DFT results

With DFT (PBEsol), we obtain for Li9AgCd2 (space group P-3m1) a magnetic moment per atom of 0.0 Bohr magnetons per atom.
With r²SCAN+rVV10, we obtain for HoInTe2 (space group No. 166) a ρ_calc of 6.76 g/cm3 and a formation energy ΔE_cp relative to the most competing phases of 21 meV atom⁻¹.
Calculations on a PdInSb(100) slab (space group No. 216) with r2SCAN meta-GGA yield an electron work function of 4.5 eV.
With r2SCAN meta-GGA, we obtain for CuCdAsO4 (space group No. 63) a ΔH_f of -1.2 eV/atom.
With r²SCAN+U+rVV10, we obtain for CaMnGe2O6 (space group C2/c) a compression modulus of 105 GPa.
With r²SCAN+rVV10, we obtain for Ag2CdGeTe3Se (space group No. 8) a ρ_calc of 5.94 g/cm3, a formation energy ΔE_cp relative to the most competing phases of 26 meV atom⁻¹ and a cohesive energy (E_coh) of 2.93 eV/atom.
With r2SCAN meta-GGA, we obtain for IrAl3 (space group No. 194) a current spin polarisation (positive for majority spin) of 0.00 %, an ω_p,min over all directions of 3.36 eV, an intraband plasma frequency maximised over crystal directions of 3.60 eV, a resistivity scaling figure of merit ρ_0 × λ of 27.6 10⁻¹⁶ Ω m², a minimum ρλ over the transport axes of 19.7 10⁻¹⁶ Ω m² and a ρλ along the worst axis of 34.5 10⁻¹⁶ Ω m².
With r2SCAN meta-GGA, we obtain for Cr4Al (space group No. 139) a ρ_calc of 5.85 g/cm3, a formation energy ΔE_cp relative to the most competing phases of 37 meV atom⁻¹, a cohesive energy (E_coh) of 3.58 eV/atom and a DOS at E_F of 0.09 per eV per atom.
Calculations on V_Co⁰ in Mn3Co4Al (space group No. 139) (Co-rich chemical potentials) with r2SCAN meta-GGA yield a formation energy E_f of 2.2 eV.
Calculations on monoclinic ZnP2 with r2SCAN meta-GGA yield a ρ_calc of 3.59 g/cm3, a formation energy ΔE_cp relative to the most competing phases of -121 meV atom⁻¹ and a cohesive energy (E_coh) of 3.08 eV/atom. When it is measured, the density is 3.55 g/cm³ (β, monoclinic).
Calculations on interstitial H in SrRu2P2 (space group I4/mmm) with r2SCAN meta-GGA yield a net spin moment change of the simulation cell after inserting one hydrogen atom of 0.00 Bohr magnetons.
With r²SCAN+rVV10, we obtain for Zn2Si2As3P (space group C2) a lowest formation energy of an A_B + B_A antisite defect pair of 1.17 eV.
Calculations on Mn3O2(BO3) (space group No. 55) with r²SCAN+U yield a magnetic moment per atom of 0.0 Bohr magnetons per atom.
With r2SCAN meta-GGA, we obtain for Ta2AlC MAX phase a volume per atom of 14 Å³ per atom.
With DFT-LDA, we obtain for a Ti6C5(131) slab (space group No. 12) a surface energy σ of 2.3 J/m^2.
Calculations on ordered Mg0.75Zn0.25S (space group No. 121) with r2SCAN meta-GGA yield a magnetic moment per atom of 0.0 Bohr magnetons per atom.
With HSE06 hybrid DFT, we obtain for CaBiTaO5 (space group No. 1) a theoretical E_gap of 4.4 eV.
Calculations on the (120) surface of InGa2AlO6 (space group Pna21) with r2SCAN meta-GGA yield a surface energy σ of 1.6 J/m^2.
Calculations on Zn3(BO3)2 (space group No. 2) with HSE06 hybrid DFT yield a theoretical E_gap of 4.8 eV.
With r2SCAN meta-GGA, we obtain for Chevrel phase LiMo6S8 a ρ_calc of 5.10 g/cm3, a formation energy ΔE_cp relative to the most competing phases of 28 meV atom⁻¹, a cohesive energy (E_coh) of 4.82 eV/atom and a DOS at E_F of 0.52 per eV per atom.
Calculations on TiCr5 (space group No. 65) with r2SCAN meta-GGA yield a ΔH_f of 0.1 eV/atom.
Calculations on the (114) surface of TiW3 (space group Immm) with r2SCAN meta-GGA yield a surface energy σ of 3.4 J/m^2.
Calculations on IrAsTe (space group P213) with HSE06 hybrid DFT yield a theoretical E_gap of 1.4 eV.
With DFT-LDA, we obtain for Hf2ZrN2 (space group No. 166) a Wulff-shape surface energy Σγ_hkl A_hkl/ΣA_hkl of 1.95 J/m^2, a fractional area of the dominant set of symmetry-equivalent faces on the Wulff polyhedron of 88 %, a Wulff shape flatness of 1, an elongation of the equilibrium crystal shape of 1.07, a sphericity of the equilibrium crystal shape of 0.84 and a 5 nm particle formation energy of -1.519 eV/atom.